Computed values

HSEsol run on platinum telluride Pt8Te (I4/mmm), neutral missing Pt atom (next to 11 Pt and 1 Te), 27-atom supercell finished: density of states within about 0.4 eV of the Fermi energy = 0.676 states/eV per atom
r²SCAN run on MnFe2Si (Fm-3m), Bi substituting for Si, 1 in 8 (remark: doubtful: the cells may be in different spin or electronic states, so their differences needn't come from the stated change) finished: a-axis lattice constant = 5.645 Å, average of the 8 shortest interatomic distances from the doping site = 2.589 Å, change in cell volume per atom = 5.341 %
r2SCAN+SOC run on LaYBC2 (I4mm), neutral B-on-C antisite (site 2 of 2), 25-atom cell finished: density of states within about 0.4 eV of the Fermi energy = 0.271 states/eV per atom
HISS run on barium strontium chromium fluoride BaSr2CrF8 (P-1), (110) surface plane, 10.6 Å thick finished: VBM depth below vacuum = 6.96 eV
HISS run on Sr-Ni compound Sr2Ni3 (Immm), (100) surface plane, 8.4 Å thick finished: calculated band gap = 0.00 eV
PBEsol run on CdCoC2O6 (R-3), neutral missing Co atom, 40-atom supercell finished: net spin magnetic moment per cell = 7 μ_B, largest atomic spin magnetic moment = 2.755 μ_B
optB86b-vdW run on Hf-Co-Al compound HfCoAl2 (P4/mmm), Zr substituting for Hf, 1/8 substitution (remark: doubtful) finished: degree of spin polarisation around E_F = -2.85 %, net spin magnetic moment per cell = 3.108 μ_B
PET-MAD-S 1.6+D3(BJ) (machine-learned potential) run on KRbGeI4 (Cmcm) finished: mean atomic volume = 43.0 Å³/atom
r²SCAN run on MoPd12Sn3 (P4/mmm), Pb substituting for Sn (site 1 of 2), 1 in 6 finished: density of states within about 0.4 eV of the Fermi energy = 0.420 states/eV per atom, degree of spin polarisation around E_F = 29.41 %, net spin magnetic moment per cell = 2.516 μ_B, largest atomic spin magnetic moment = 1.159 μ_B
mBEEF run on Sc2Ga3AlN6 (C2/m), (100) surface, 13.6 Å film finished: EA = 3.02 eV
r²SCAN run on Ca2Pd2Ga (C2/c) finished: formation energy from the elements = -0.80 eV per atom
r²SCAN run on Ge5Si4C (Imm2), neutral missing Si atom (site 2 of 4), 50-atom supercell finished: average displacement of first-nearest-neighbor atoms away from the defect site = -0.255 Å, greatest distance moved by any host atom = 0.414 Å
PBEsol+SOC run on cesium indium vanadium chloride CsInVCl6 (P312), neutral vanadium interstitial, 27-atom supercell (remark: not the ground state) finished: net spin magnetic moment per cell = 8.074 μ_B, largest atomic spin magnetic moment = 2.298 μ_B, magnitude of the largest atomic orbital magnetic moment = 0.060 μ_B
HSE06 run on Ru-Rh-Pt-Al compound RuRhPtAl3 (Amm2), neutral missing Al atom (next to 6 Al, 2 Pt, 4 Rh and 2 Ru), 24-atom supercell finished: density of states within about 0.4 eV of the Fermi energy = 0.159 states/eV per atom
r²SCAN run on CaTeO4 (P2/c), Mg substituting for Ca, 1/8 substitution finished: substitution energy = 1.47 eV
r²SCAN run on Ag2In2SiS6 (Cc), Al substituting for Si, 1 in 4 finished: substitution energy = 0.20 eV
HSE06 run on Na6OTe2(10-10) slab (P-3m1), 17.6 Å thick finished: calculated E_g (direct) = 2.080 eV
r2SCAN+SOC run on hafnium tantalum niobium germanide Hf2TaNbGe2 (Immm), (100) surface plane, 3.8 Å thick finished: density of states within about 0.2 eV of the Fermi energy = 1.328 states/eV per atom
HSE06 run on Co3Si2Ge (P-3m1) finished: density of states within about 0.4 eV of the Fermi energy = 0.139 states/eV per atom, degree of spin polarisation around E_F = 30.93 %, largest atomic spin magnetic moment = 1.049 μ_B
PBEsol run on Cr-Pd-Ga compound CrPd14Ga (P4/mmm), neutral antisite Cr on the Pd sublattice (site 2 of 5), 32-atom supercell (remark: doubtful) finished: net spin magnetic moment per cell = 8.554 μ_B
PBEsol run on beta-RhBi2(110) slab, 9.7 Å thick finished: calculated band gap = 0.00 eV; vs experiment: bulk RhBi2 (phase not stated): band gap = 0 eV (a metal, no gap)
r²SCAN run on SrCaNCl (R3m) finished: formation energy from the elements = -1.74 eV per atom
HSEsol run on PbAl2ZrO6 (P-3m1), (10-10) surface, 6.0 Å film finished: calculated band gap = 3.25 eV
r²SCAN run on niobium vanadium nitride Nb3VN4 (P3m1), neutral missing N atom (site 3 of 4), 32-atom cell, chemical potentials of the pure elements finished: defect formation energy = 2.63 eV